DFT results

AlS (R3m, No. 160) by r²SCAN+rVV10 → phonon mean free path at 50% cumulative lattice thermal conductivity at 300 K (BTE, r2SCAN) 115.8 nm, r2SCAN BTE 4ph share of heat-carrying phonon scattering at T = 300 K 11.1 %
ikunolite (Bi4S3) by r²SCAN+rVV10 → phonon mean free path at 50% cumulative lattice thermal conductivity at 300 K (BTE, r2SCAN) 13.8 nm, r2SCAN BTE 4ph share of heat-carrying phonon scattering at T = 300 K 14.0 %
C4Hf6Pt (Cmcm, No. 63) by r²SCAN → phonon mean free path at 50% cumulative lattice thermal conductivity at 300 K (BTE, r2SCAN) 49.4 nm, r2SCAN BTE 4ph share of heat-carrying phonon scattering at T = 300 K 4.9 %, r2SCAN lattice thermal conductivity for 50 nm grains normalized to the bulk value at 300 K 46.4 %
NpO12Sc6 (R-3, No. 148) by r²SCAN → phonon mean free path at 50% cumulative lattice thermal conductivity at 300 K (BTE, r2SCAN) 48.2 nm, r2SCAN BTE 4ph share of heat-carrying phonon scattering at T = 300 K 4.8 %, r2SCAN lattice thermal conductivity for 50 nm grains normalized to the bulk value at 300 K 56.7 %
NiO4V (C2/m, No. 12) by r²SCAN → phonon mean free path at 50% cumulative lattice thermal conductivity at 300 K (BTE, r2SCAN) 43.5 nm, r2SCAN BTE 4ph share of heat-carrying phonon scattering at T = 300 K 7.8 %
Er2H2In (I4/mmm, No. 139) by r²SCAN → phonon mean free path at 50% cumulative lattice thermal conductivity at 300 K (BTE, r2SCAN) 23.1 nm, r2SCAN BTE 4ph share of heat-carrying phonon scattering at T = 300 K 6.1 %
AsBiGa2 (I-42d, No. 122) by r²SCAN+rVV10 → phonon mean free path at 50% cumulative lattice thermal conductivity at 300 K (BTE, r2SCAN) 310.2 nm, r2SCAN BTE 4ph share of heat-carrying phonon scattering at T = 300 K 9.9 %
InLa2O2 (I4/mmm, No. 139) by r²SCAN → phonon mean free path at 50% cumulative lattice thermal conductivity at 300 K (BTE, r2SCAN) 5.5 nm, r2SCAN BTE 4ph share of heat-carrying phonon scattering at T = 300 K 11.0 %
AlGd3O (Pm-3m, No. 221) by r²SCAN → phonon mean free path at 50% cumulative lattice thermal conductivity at 300 K (BTE, r2SCAN) 28.2 nm, r2SCAN BTE 4ph share of heat-carrying phonon scattering at T = 300 K 11.7 %
O3SnZr (R-3, No. 148) by r²SCAN+rVV10 → phonon mean free path at 50% cumulative lattice thermal conductivity at 300 K (BTE, r2SCAN) 120.5 nm, κ_L (avg., isotopically pure, 300 K, r2SCAN-BTE) 11.15 W/(m·K), r2SCAN BTE 4ph share of heat-carrying phonon scattering at T = 300 K 5.0 %
Al2ClGaNa4O12Si3 (Cc, No. 9) by r²SCAN → phonon mean free path at 50% cumulative lattice thermal conductivity at 300 K (BTE, r2SCAN) 82.8 nm, r2SCAN BTE 4ph share of heat-carrying phonon scattering at T = 300 K 15.7 %
AsCuGeS (R3m, No. 160) by r²SCAN → phonon mean free path at 50% cumulative lattice thermal conductivity at 300 K (BTE, r2SCAN) 180.6 nm, r2SCAN BTE 4ph share of heat-carrying phonon scattering at T = 300 K 13.9 %
GeSi3Te4 (R3m) by r²SCAN+rVV10 → phonon mean free path at 50% cumulative lattice thermal conductivity at 300 K (BTE, r2SCAN) 21.2 nm, r2SCAN BTE 4ph share of heat-carrying phonon scattering at T = 300 K 10.8 %
high-temperature La2O6W by r²SCAN → phonon mean free path at 50% cumulative lattice thermal conductivity at 300 K (BTE, r2SCAN) 23.7 nm, r2SCAN BTE 4ph share of heat-carrying phonon scattering at T = 300 K 9.1 %
HfMoN2 (Pnma, No. 62) by r²SCAN → phonon mean free path at 50% cumulative lattice thermal conductivity at 300 K (BTE, r2SCAN) 45.8 nm, r2SCAN BTE 4ph share of heat-carrying phonon scattering at T = 300 K 2.7 %
yttrium aluminium monoclinic (Al2O9Y4) by r²SCAN → phonon mean free path at 50% cumulative lattice thermal conductivity at 300 K (BTE, r2SCAN) 28.8 nm, r2SCAN BTE 4ph share of heat-carrying phonon scattering at T = 300 K 19.9 %
BaNb4O10 (P1, No. 1) by r²SCAN → phonon mean free path at 50% cumulative lattice thermal conductivity at 300 K (BTE, r2SCAN) 13.0 nm, r2SCAN BTE 4ph share of heat-carrying phonon scattering at T = 300 K 3.8 %
HoFeO3 (Pnma) by r²SCAN → phonon mean free path at 50% cumulative lattice thermal conductivity at 300 K (BTE, r2SCAN) 40.3 nm, r2SCAN BTE 4ph share of heat-carrying phonon scattering at T = 300 K 11.1 %
Cd3MnTe4 (Pmm2, No. 25) by r²SCAN → phonon mean free path at 50% cumulative lattice thermal conductivity at 300 K (BTE, r2SCAN) 204.1 nm, r2SCAN BTE 4ph share of heat-carrying phonon scattering at T = 300 K 28.2 %, r2SCAN isotope effect P = (κ_pure − κ_nat)/κ_nat on the lattice thermal conductivity at 300 K 1.05 %
AsCaP2 (P-1, No. 2) by r²SCAN → phonon mean free path at 50% cumulative lattice thermal conductivity at 300 K (BTE, r2SCAN) 29.4 nm, r2SCAN BTE 4ph share of heat-carrying phonon scattering at T = 300 K 6.6 %, r2SCAN isotope effect P = (κ_pure − κ_nat)/κ_nat on the lattice thermal conductivity at 300 K 0.4 %
InSiS3 (P-31m) by r²SCAN+rVV10 → phonon mean free path at 50% cumulative lattice thermal conductivity at 300 K (BTE, r2SCAN) 94.4 nm, r2SCAN BTE 4ph share of heat-carrying phonon scattering at T = 300 K 6.7 %
O6RuY3 (R-3, No. 148) by r²SCAN → phonon mean free path at 50% cumulative lattice thermal conductivity at 300 K (BTE, r2SCAN) 71.1 nm, r2SCAN BTE 4ph share of heat-carrying phonon scattering at T = 300 K 3.7 %
GaNd2Se (Cmcm, No. 63) by r²SCAN+rVV10 → phonon mean free path at 50% cumulative lattice thermal conductivity at 300 K (BTE, r2SCAN) 48.1 nm, r2SCAN BTE 4ph share of heat-carrying phonon scattering at T = 300 K 7.7 %
Bi2Pb2SeTe4 (P-3m1, No. 164) by r²SCAN+rVV10 → phonon mean free path at 50% cumulative lattice thermal conductivity at 300 K (BTE, r2SCAN) 18.4 nm, κ_L (avg., isotopically pure, 300 K, r2SCAN-BTE) 0.97 W/(m·K), r2SCAN BTE 4ph share of heat-carrying phonon scattering at T = 300 K 10.0 %, lattice thermal conductivity along the most conductive direction at 300 K (BTE, r2SCAN) 1.17 W/(m·K)